Calculated properties

Formula & Space group & Case & Method & Remark & Result \\
\hline
monoclinic hafnium oxide & - & N in an interstitial position next to a Sn atom occupying a Hf lattice site, charge +1, C1 symmetry, local vibrational mode: the only one & DFT-r2SCAN & - & fraction of the mode's kinetic energy localized on the defect's N atom 0.52; fraction of the mode's kinetic energy on one O atom 1.45 Å from the defect N atom 0.34; fraction of the mode's kinetic energy on one O atom 1.52 Å from the defect N atom 0.10 \\
Ir (iridium) & Fm-3m & cleavage along the (310) plane, split where the atomic layer spacing is 0.61 Å & DFT-r2SCAN & not checked against measurements & Griffith work of fracture after relaxation in a 1×1 in-plane cell (both fracture surfaces together) 6.68 J m⁻²; unrelaxed cleavage energy (total for both faces) 7.12 J m⁻²; ideal cleavage strength (rigid separation) 43.5 GPa; displacement jump at peak traction 0.51 Å; rigid W$_{sep}$ per broken bond 0.74 eV \\
amorphous Ga-Zn oxide (Ga:Zn = 1:2) & - & Zn atom (bonded to 4 O; 3.27 Å from the defect) at interstitial H (charge +1; as a hydroxyl; nearest metals Zn at 2.5 Å, Zn at 2.5 Å, Zn at 2.7 Å, Zn at 2.9 Å and Zn at 3.2 Å) & DFT-r2SCAN & not checked against measurements; a learned potential made the glass; includes a lasting rearrangement of the glass; without the cell's charged background, about 0.2 eV higher per unit of positive charge; with the core hole its sign may differ & Zn 1s BE shift (initial state only) vs. mean Zn BE of the defect-free film 0.14 eV; ΔE$_B$(Zn 1s, initial state) with respect to the same site in the defect-free cell 0.17 eV \\
NiP (nickel monophosphide) & Pbca & structure optimized with r2SCAN, axes chosen so that b > c > a & HSE06 + Boltzmann transport with a constant mean free path & the same calculation in r2SCAN missed its lab check; the mean Hall coefficient's sign depends on the scattering that is assumed & ordinary Hall coefficient for B ∥ a and ω$_{cτ}$ ≪ 1 at 295 K (R$_H$ < 0 for electrons) 5.97 ×10⁻¹⁰ m³/C; ordinary R$_H$ (B ∥ b, B → 0, 295 K) -1.76 ×10⁻¹⁰ m³/C; low-field ordinary R$_H$ (295 K, H ∥ c) -9.93 ×10⁻¹⁰ m³/C; direction-averaged ordinary low-field Hall coefficient R$_H$ at 295 K (negative for electrons) -1.91 ×10⁻¹⁰ m³/C \\
4H-silicon carbide & - & Be atom occupying a Si lattice site, hexagonal Si site, spin moment 1 μB in charge state -1 and 0 μB in charge state -2 & DFT-HSE06 & such values missed their lab check & E(q = -1, R$_{eq}$ of q = -2) − E(q = -1, R$_{eq}$ of q = -1) 0.50 eV; dimensionless Huang–Rhys coupling constant S for the defect relaxing in charge state -1 from its charge -2 geometry 8.4; effective phonon frequency ħΩ for charge state -1 in the -1/-2 configuration coordinate diagram 54 meV; E(q = -2, R$_{eq}$ of q = -1) − E(q = -2, R$_{eq}$ of q = -2) 0.73 eV; dimensionless Huang–Rhys coupling constant S for the defect relaxing in charge state -2 from its charge -1 geometry 9.4; effective phonon frequency ħΩ for charge state -2 in the -1/-2 configuration coordinate diagram 74 meV \\
180° domain wall on the (21-30) plane in wurtzite CdSe & - & IDB* structure, kink-kink separation 2.5 cells, kink-mediated wall motion using the existing kinks & r2SCAN+rVV10 & - & mean Cd bond length inside a domain 2.643 Å; d$_{mean}$(Cd) at the domain wall 2.645 Å; mean cadmium bond length at the transition state of the moving domain wall 2.639 Å \\
isolated system of one neutral magnesium atom and one neutral iron atom & - & lowest electronic state found, head-on collision, vs. center-of-mass energy & scalar-relativistic CCSD(T) & not checked against measurements & r$_{min}$(E = 1 eV) 2.100 Å; r$_{min}$(E = 3 eV) 1.785 Å; r$_{min}$(E = 10 eV) 1.436 Å; r$_{min}$(E = 100 eV) 0.880 Å; r$_{min}$(E = 300 eV) 0.639 Å; r$_{min}$(E = 1000 eV) 0.4265 Å \\
gas-phase reaction Zn(iPr)2 + NH3 → Zn(iPr)(NH2) + C3H8 & - & - & CCSD(T)//PBE0-D3(BJ) & not checked against measurements; the barrier from the reactants' complex may be much higher & enthalpy of activation at 298 K (one step, relative to separated reactants) 105.7 kJ mol⁻¹ \\
MeCpH adsorbed on Ru(0001) & - & MeCpH: 1-methylcyclopentadiene & rev-vdW-DF2 & this method missed its lab check on binding energies & ΔG$_{ads}$ (harmonic approximation, 200 °C, 10 Pa) -1.02 eV; ΔG$_{ads}$ (harmonic approximation, 300 °C, 10 Pa) -0.73 eV; ΔG$_{ads}$ (harmonic approximation, 400 °C, 10 Pa) -0.44 eV \\
TiF$_4$ on an amorphous SiO$_2$ film surface with [OH] = 4.1 nm⁻² & - & non-dissociative adsorption, θ = 0.69 nm⁻² & ωB97M-V//r2SCAN+rVV10 & the same calculation in r2SCAN+rVV10 missed its lab check; one small patch, and a learned potential made the glass; the surface is metastable, as it has a lower form & adsorption energy E$_{ads}$ (negative = exothermic) -1.05 eV \\
gaseous MnCl(CO)2 & - & name: dicarbonylchloromanganese & ωB97M-V//ωB97X-D3(BJ) & a ground state's spin is unsure; spin-contaminated & change in anion energy upon geometry optimization from the neutral structure -0.40 eV \\
gaseous GaMe2(OMe) & - & name: methoxodimethylgallium & r2SCAN-D4//ωB97X-D3(BJ) & not checked against measurements & vertical IP 9.18 eV; first adiabatic ionization energy 8.59 eV \\
CH$_2$CO adsorbed on RhSi(011) (MnP type, b < a < c setting) with Si termination & - & - & RPBE//rev-vdW-DF2 & the same calculation in rev-vdW-DF2 missed its lab check on binding energies & ΔG$_{ads}$ (harmonic approximation, 200 °C, 10 Pa) 0.54 eV; ΔG$_{ads}$ (harmonic approximation, 300 °C, 10 Pa) 0.82 eV; ΔG$_{ads}$ (harmonic approximation, 400 °C, 10 Pa) 1.10 eV \\
a free-standing (112) film of 2 cation layers cut from anatase (I41/amd) TiO2 & - & bare & r2SCAN+rVV10 & not checked against measurements; the film left that phase as it relaxed, and what it became depends on the search; these methods wrongly put other TiO2 phases below rutile & energy above the bulk P42/mnm rutile phase 813.1 meV per cation \\
cubic boron arsenide & - & H$_{i}$ migration, path: the lowest for long-range travel, charge -1 & DFT-PBEsol & not checked against measurements & lowest eigenvalue of the saddle-point elastic dipole tensor relative to the orientation-averaged ground state (positive for lattice expansion) -11.9 eV; ΔP$_2$ (ΔP$_1$ ≤ ΔP$_2$ ≤ ΔP$_3$), principal values of the saddle-point elastic dipole minus the orientation-averaged ground-state dipole, positive = expansive -1.3 eV; ΔP$_{max}$, largest principal elastic dipole of the transition state after subtracting the orientation-averaged ground-state dipole (positive for dilatation of the crystal) 15.0 eV \\
amorphous Ga2O3 & - & O atom (neighbours Ga at 1.84 Å (which has 4 O), Ga at 1.91 Å (5 O), Ga at 1.96 Å (3 O); 3.28 Å from the defect) at an O vacancy (charge +1; the missing O was bonded to 3 Ga; nearest metals Ga at 1.7 Å, Ga at 2.5 Å, Ga at 2.6 Å, Ga at 3.6 Å and Ga at 3.6 Å) & HSE06 on r2SCAN geometries & a learned potential made the glass; this form is never the stable one in HSE06 & s-orbital spin population in the atom's PAW sphere 0.009 electrons; l = 1 projected spin population in the atom's PAW augmentation sphere 0.045 electrons \\
HfSiO4 & I41/amd & vacancy of O next to interstitial H, charge 0, spin 1/2, about Cs symmetry, nucleus: O with 1 Si at 1.62 Å and 2 Hf at 2.10 to 2.24 Å, 4.41 Å from the atom with the most spin, mean of 2 alike & PBEsol on HSE06 geometries & this charge is never the stable one & ¹⁷O A$_{iso}$ -24.0 MHz; b(¹⁷O) in A∥ = a + 2b -2.42 MHz; eQV_zz/h at the ¹⁷O nucleus 2.35 MHz; net spin within the atom's Voronoi cell 0.018 electrons \\
gaseous Hf(EtCp)(NMe2)⁻ & - & doublet, anion of: (dimethylamido)(ethylcyclopentadienyl)hafnium & r2SCAN-D4//ωB97X-D3(BJ) & - & E$_{el}$(quartet) − E$_{el}$(doublet) 0.17 eV \\
t-phase (P42/nmc) Hf$_{0.5}$Zr$_{0.5}$O$_2$ with Al and Sc dopants on 3.12% and 3.12% of the cation sites and compensating vacancies on 1.56% of the O sublattice & - & fully relaxed Hf$_{15}$Zr$_{15}$AlScO$_{63}$ supercell, one special quasi-random structure & DFT-PBEsol & the same calculation in r2SCAN+rVV10 missed its lab check; the tetragonal cell is distorted, and is tetragonal only on average & mean static dielectric constant at fixed strain 37.3; lowest principal static κ at fixed strain 21.5; middle eigenvalue of the static dielectric tensor at fixed strain 37.8; highest principal static relative permittivity at constant strain 52.6 \\
cubic diamond (carbon) & - & H in an interstitial position next to a lattice vacancy, charge -2, spin 1/2, about Cs symmetry, nucleus: C with 4 C at 1.54 to 1.56 Å, 2.45 Å from the atom with the most spin, mean of 2 alike & r2SCAN on HSE06 geometries & - & net spin within the atom's Voronoi cell 0.026 electrons \\
an O vacancy in amorphous InGaZnO4 of low density (5.24 g/cm³) & - & 168-atom sample no. 4 & HISS & a learned potential made the glass; not checked against measurements & trap depth below E$_C$ of the (+2/0) level, with the energetically preferred site taken for each charge 0.05 eV \\
clean NiSi(010) slab (Miller indices referred to the Pnma cell with b shortest) & - & C atom (bonded to H and 2 C) of intact adsorbed benzene, areal coverage of 0.89 per square nanometer & r2SCAN on r2SCAN+rVV10 geometries & the thin slab distorts; the surface is metastable, as it has a lower form & Bader charge on C in the ground state -0.02 e; Bader charge on C in the core-hole state, including the charge of the hole -1.23 e; Bader electrons gained by the adsorbate upon core-hole creation (overestimates the charge transfer) 0.95 \\
hydroxylated (-111) surface of monoclinic ZrO$_2$, with 4.5 bridging OH groups per nm² & - & MoOCl4 adsorbed, 1.33 nm² of surface per supercell & transition-state theory on ωB97M-V//r2SCAN+rVV10 & not checked against measurements; includes a rearrangement of the surface & activation energy for molecular desorption from the Arrhenius equation at 250 °C 2.56 eV; log10(k$_{des}$/s⁻¹) for molecular desorption at 150 °C -12.2; log10(k$_{des}$/s⁻¹) for molecular desorption at 250 °C -6.4; log10(k$_{des}$/s⁻¹) for molecular desorption at 350 °C -2.4; log10(k$_{des}$/s⁻¹) for molecular desorption at 450 °C 0.4 \\
the reaction BH2Br* → BHBr* + H* on W(110) & - & - & RPBE//rev-vdW-DF2 & not checked against measurements & ΔE$_r$ (each adsorbed species calculated separately) -0.12 eV \\
gaseous (CH3)2CNC(CH3)NC(CH3)3 & - & - & ωB97M-V//ωB97X-D3(BJ) & not checked against measurements & first adiabatic ionization energy 7.71 eV \\
non-crystalline Si$_3$N$_4$ with areal densities of 4.3 fluorine atoms/nm² and 4.3 NH groups/nm² & - & etch step (*N)3SiF + COF2(g) → (*N)2SiF2 + *N(COF) (COF2 breaking the Si-N back bond), Si site with initial bond lengths Si-F 1.58 Å and Si-N 1.73, 1.77, 1.80 Å, breaking the 1.77 Å bond, 1.16 nm² cell & HSE06-D3(BJ)//r2SCAN+rVV10 & its edge-sharing tetrahedra may be unusually reactive; one patch of a glass that a learned potential made; one site of one small amorphous model; the surface is metastable, as it has a lower form & calculated post-reaction thin-slab bandgap (products adsorbed, surface states included) 5.04 eV \\
stack of α-In2Se3 (fourfold side down), α-In2Se3 (fourfold side down) and α-In2Se3 (fourfold side up) (bottom to top) in AbBcA CaAbC BaCcB stacking & - & registry given bottom first, anions in caps & HSE06 on r2SCAN+rVV10 geometries & not checked against measurements; rough, as the gap is nearly or fully closed & fraction of the CBM probability density in layer 2 from the bottom 6 %; fraction of the CBM probability density in layer 3 from the bottom 1 % \\
BaTiO$_3$ (perovskite, 8 f.u. cell, 2 Sn in place of Ti) & - & one quasi-random realization, no residual stress & DFT-PBEsol & not checked against measurements & energy of formation from the perovskites, 0.75 BaTiO$_3$ + 0.25 BaSnO$_3$ -3.4 meV per formula unit \\
the reaction CH3NC(CH3)NCH2* + O* → CH3NC(CH3)NCH* + OH* on Ni(111) & - & - & harmonic transition-state theory on rev-vdW-DF2 & this method missed its lab check on barriers & lg(k$_f$/s⁻¹) at 200 °C, site-normalised, unit coverages 1.6; lg(k$_f$/s⁻¹) at 300 °C, site-normalised, unit coverages 3.7; lg(k$_f$/s⁻¹) at 400 °C, site-normalised, unit coverages 5.2; common logarithm of the rate constant of the back reaction in s⁻¹ per site, at 300 °C and unit coverages 4.2 \\
(100)-oriented orthorhombic Hf$_{0.5}$Zr$_{0.5}$O$_2$ on amorphous SiO$_2$ & - & O atom (bonded to 2 Hf at 2.11 to 2.27 Å and 2 Zr at 2.15 to 2.22 Å; 2.5 Å from the defect's centre; 5.0 Å into the orthorhombic Hf0.5Zr0.5O2 from the interface) at an O vacancy (charge 0; 5.7 Å into the orthorhombic Hf0.5Zr0.5O2 from the interface) in a stack & HSE06 ΔSCF & atoms' shifts narrowly missed their lab check; one small model of the interface; the alloy is an ordered stand-in & ΔBE (O 1s, same atom, with defect minus without) 0.04 eV \\
adsorbed Co(NO) on Co/Si-terminated CoSi$_2$(110) & - & - & r2SCAN+rVV10//rev-vdW-DF2 & the same calculation in rev-vdW-DF2 missed its lab check & formation energy (reference phases: Co(s), NH$_3$(g), H$_2$O(g), H$_2$(g)) 1.70 eV \\
H-precovered Si$_{0.5}$Ge$_{0.5}$(001)-(2×1), reaction site excepted, under −2.0% epitaxial strain to match Si & - & reaction SiHCl3(g) → SiHCl2* + Cl* (dissociative adsorption) at the two atoms of one dimer (bare Si and bare Si), slab model with a 2.36 nm² lateral cell & transition-state theory on HSE06-D3(BJ)//r2SCAN+rVV10 & r2SCAN+rVV10 missed its lab check on barriers; one random arrangement of the alloy & common logarithm of the rate constant in s⁻¹ for the adsorbed reactant to cross the barrier at 800 °C 10.7; common logarithm of the rate constant in s⁻¹ for the adsorbed reactant to cross the barrier at 1000 °C 10.9 \\